* Mg4NbS5 (space group I4/m): AM05 N(E) within ~0.4 eV of EF 0.467 states/eV per atom
* TiCo3Al2 (space group P4/mmm): optB88-vdW N(E) within ~0.4 eV of EF 0.661 states/eV per atom, degree of spin polarisation around EF 16.77 %, largest local magnetic moment (spin contribution) 0.428 μB
* Ta4NbBi (space group Amm2): DFT-r2SCAN N(E) within ~0.4 eV of EF 0.660 states/eV per atom, highest phonon frequency at q = 0 for the cell used in the calculation 213.4 cm-1, mixing enthalpy with respect to Cmmm Nb5Bi and Cmmm Ta5Bi 6.722 meV/atom
* Hf2TiZr6Ag3 (space group Cmmm), +1.5% biaxial strain in the (001) plane: DFT-HSE06 N(E) within ~0.4 eV of EF 0.697 states/eV per atom, strain-induced change in total energy 3.415 meV/atom, average in-plane stress (tensile positive) 1.789 GPa
* Ba3PbSbSe2Br (space group Immm): r²SCAN+rVV10 N(E) within ~0.4 eV of EF 0.119 states/eV per atom
* In5AlN3P3 (space group P3m1), +3.6% shear strain between [0001] and [1-100]: DFT-r2SCAN N(E) within ~0.4 eV of EF 0.053 states/eV per atom, strain-induced change in total energy 2.553 meV/atom, shearing stress 1.168 GPa
* Ti3C2Si (space group P6_3/mmc): DFT (LDA) N(E) within ~0.4 eV of EF 0.299 states/eV per atom
* Cd3HgSb4P4 (space group R3m): DFT-r2SCAN (remark: doubtful) N(E) within ~0.4 eV of EF 0.364 states/eV per atom
* ZrSc2Pt3Pd3In3 (space group Imm2), -2% biaxial strain in the (100) plane: DFT-r2SCAN N(E) within ~0.4 eV of EF 0.480 states/eV per atom, strain-induced change in total energy 10.78 meV/atom, average in-plane stress (tensile positive) -5.137 GPa
* CuS (space group P6_3mc): DFT-PBEsol N(E) within ~0.4 eV of EF 0.756 states/eV per atom
* ScCuRhSi2 (space group F222): DFT (LDA) N(E) within ~0.4 eV of EF 0.579 states/eV per atom
* ZrTa2Rh9 (space group P-3m1), -2% uniaxial strain along [11-20]: HSE03 N(E) within ~0.4 eV of EF 0.451 states/eV per atom, strain-induced change in total energy 8.141 meV/atom, σ_uniaxial (tensile > 0) -9.229 GPa